r²SCAN predicts that the (001) surface of Lu2TiO5 [Pnma] (LuO termination above O, from the bulk band edges) has an E_vac − E_VBM of 5.67 eV.
r²SCAN+rVV10 with HSE06 band edges gives Al on Hf's site in Tl2HfSe3 [P21/m] an acceptor level (0/−1) above E_v of 0.01 eV.
r²SCAN gives a randomly mixed alloy of YGdO3 [Ia-3] a mixing energy of 1.9 meV atom⁻¹, a ΔH_mix/[x(1 − x)] of 0.019 eV per shared site, a net spin magnetic moment per atom of 0.00 μ_B/atom, a theoretical density of 6.37 g/cc and a V/V_Vegard − 1 of 0.0 %.
r²SCAN+rVV10 with HSE06 band edges predicts that N_Se in ordered Cd0.75Zn0.25Se [P-43m] (remark: further charges may be stable) has an acceptor level (0/−1) above E_v of 0.21 eV and an acceptor level (0/−1) below E_c of 1.49 eV.
HSE06 predicts that the (001) surface of MgZrN2 [I41/amd] (ending in N over MgZr, from the bulk band edges) has an E_vac − E_VBM of 4.77 eV.
HSE06 predicts that the (011) surface of Nd3TaO7 [C2221] (O termination above O, O and 2 O, from the bulk band edges) (remark: 4f levels left out) has an E_vac − E_VBM of 6.91 eV.
r²SCAN gives the (110) surface of HfTi2O [Cmmm] (a half-occupied layer of O termination above Ti) a surface relaxation Δz of the outer O atoms (relative to the slab center, outward positive) of -0.21 Å.
r²SCAN predicts that neutral V_Sc in Sc5Al2Te2 [Cmce] (16g position, fractional coordinates 0.13, 0.17, 0.33, Sc-rich chemical potential) has a formation energy before geometry optimization of 1.89 eV and a change in net magnetisation of -2.1 μB.
r²SCAN gives neutral V_Nd in NdHO [P4/nmm] (Wyckoff 4e, x = 0, y = 0, z = 0.5, neodymium-rich growth conditions) an E_form of 7.36 eV.
r²SCAN predicts that the (21-1) surface of Gd3Y13O24 [C2] (3 O termination above 3 O, 3 O, 3 O and Gd2Y4, from the bulk band edges) has an E_vac − E_CBM of 1.60 eV.
r²SCAN gives the (10-1) surface of ordered AuIn0.5Ga0.5 [P21/m] (Au termination above 2 Ga) a vacuum work function of 4.34 eV.
DD-RSH-CAM gives V_S in ordered GeTe0.8S0.2 [Imm2] (remark: further charges may be stable) an acceptor level (0/−1) above E_v of 0.00 eV, an acceptor level (0/−1) below E_c of 0.37 eV, a double acceptor level (−1/−2) above E_v of 0.00 eV and a double acceptor level (−1/−2) below E_c of 0.37 eV.
r²SCAN+rVV10 gives InAt2 [Pnna] a distance to the convex hull of 8 meV atom⁻¹, a theoretical density of 6.60 g/cc and a DFT+SOC formation energy of -0.327 eV atom⁻¹.
r²SCAN+rVV10 with HSE06 band edges predicts that Ni_Sr in Sr4SbAsO [I4mm] (Wyckoff position 4b at (0, 0.5, 0.16), most favourable chemical potential limit for the defect) has a midgap formation energy of 2.14 eV.
r²SCAN predicts that the (011) surface of Y2CuGe6 [Amm2] (ending in half a plane of Ge over Y, Ge and Ge) has a vacuum work function of 3.76 eV.
r²SCAN gives diffusion of Al-site Pd via Al vacancies in Al an energy barrier for three-dimensional migration of 1.01 eV, a highest transition-state energy among solute hops of 1.01 eV, an activation energy for diffusion of 1.72 eV, an energy required to form a vacancy of 0.79 eV and an E_bind of the vacancy-impurity complex (attractive if > 0) of 0.08 eV. As measured, Al (phase not stated) has an activation energy of diffusion of 20.2 kcal/mol (polycrystal, for Pd, 673 to 903 K, radiotracer).